SevenNet-l3i5 (machine-learned potential) gives cubic Ni₇Ag (Fm3̄m, #225) a bulk elastic modulus of 202 GPa.